Simulation summary

Q: What does r²SCAN give for a (100) slab of IrBaSi (Cmce)?
A: The γ_surf is 0.53 J/m².

Task: estimate the r2SCAN+U result for the (111) surface of AlWO4 (P21/c).
Answer: γ_surf 1.11 J/m²

Q: What does r²SCAN give for a (100) slab of InHg7Cu16BiSi7Te32 (P-42m)?
A: The γ_surf is 0.39 J/m².

Task: estimate the r²SCAN result for a (100) slab of EuBi11O29S6F (P1).
Answer: γ_surf 0.38 J/m²